## RuAlSb [Cmce, orthorhombic]
r2SCAN+rVV10 results
calculated band-gap energy: 0.00 eV

## Y5Pt2In4 [Pbam, orthorhombic], (100) surface
DFT-r2SCAN results
electron work function: 3.46 eV

## Rb3Ca2SbO6 [C2/m, monoclinic], (131) surface
DFT-r2SCAN results
specific surface energy: 0.49 J m-2

## silicon carbide [P3m1, trigonal]
DFT-HSE06 results
calculated band-gap energy: 3.27 eV
experiment: SiC (α (hexagonal), P63mc): band gap 3.1 eV

## Fe14Si4Te5 [Cmmm, orthorhombic]
DFT-r2SCAN results
elastic shear modulus: 23 GPa
elastic modulus: 64 GPa

## CuMgBeAlS4 [P21/c, monoclinic]
r2SCAN, without spin-orbit coupling, over all directions results
effective mass of electrons: 0.59 m_0

## Na2Zn2Al7P9 [Imm2, orthorhombic]
LAK results
calculated band-gap energy: 1.76 eV

## CsBa6ScRu4O18 [P-3m1, trigonal]
r2SCAN+rVV10 results
largest atom-resolved magnetic moment: 1.44 Bohr magnetons
saturation magnetic polarisation J_s: 0.00 T
ferromagnetic stabilization energy relative to the lowest competing magnetic order: -66.6 meV per magnetic atom

## half-Heusler LiMgSb
an optimally tuned hybrid with spin-orbit coupling results
calculated band-gap energy: 1.72 eV

## AgAl2F7 [Imma], (110) surface
DFT-r2SCAN results
specific surface energy: 0.67 J m-2

## Ba3Hf2O7 [I4/mmm, tetragonal]
DD-RSH-CAM with spin-orbit coupling results
calculated DD-RSH-CAM minimum direct gap minus fundamental gap: 0.11 eV

## SmAl4C3N [C2/m, monoclinic]
revTPSS results
V/N: 12.3 Å3/atom

## wolframite-type magnesium molybdate [P2/c, monoclinic]
r2SCAN+U results
E_form: -2.40 eV/atom
experiment: MgMoO4 (C2/m): formation enthalpy -329.9 kcal/mol (298 K)

## Pb26BeS27 [Imm2, orthorhombic]
r2SCAN+rVV10 results
V/N: 26.0 Å3/atom

## GdScO2 [R-3m]
DFT-r2SCAN results
magnetic moment: 0.00 μ_B/atom

## MnRuIrSn [P42/mmc, tetragonal]
DFT-r2SCAN results
elastic shear modulus: 89 GPa
elastic modulus: 233 GPa

## monoclinic wolframite scandium niobate
r2SCAN+rVV10 results
theoretical density: 4.84 g/cm³
decomposition energy (negative if stable): -54 meV atom⁻¹
cohesive energy: 7.12 eV/atom

## SnGeO3 [R-3, rhombohedral]
DFT-PBEsol results
theoretical density: 5.32 g/cm³
decomposition energy (negative if stable): -20 meV atom⁻¹

## LaTa3W3MoS14 [P63/m, hexagonal]
r2SCAN+rVV10 results
V/N: 20.4 Å3/atom

## SrNbO3 [P-1, triclinic]
DFT-r2SCAN results
magnetic moment: 0.00 μ_B/atom

## ordered In0.5Al0.5Te [I4/mcm, tetragonal]
r2SCAN+rVV10 results
theoretical density: 5.44 g/cm³
decomposition energy (negative if stable): -10 meV atom⁻¹
cohesive energy: 3.30 eV/atom

## Hf6IrGa2 [Cmcm]
DFT-r2SCAN results
elastic shear modulus: 59 GPa
elastic modulus: 153 GPa

## BaTa2Se4 [Pbcm]
DFT-HSE06 results
calculated minimum direct band gap: 1.04 eV
calculated fundamental gap including spin–orbit effects: 0.79 eV

## Mg2V4B9 [R-3m, rhombohedral]
DFT-r2SCAN results
area-weighted mean surface energy from the Wulff construction: 1.20 J m-2
largest {hkl} Wulff area fraction: 64 %
Wulff shape flatness: 4.17
elongation of the Wulff shape: 1
Wadell sphericity of the Wulff polyhedron: 0.67
nanoparticle formation energy (size 5 nm): -0.495 eV/atom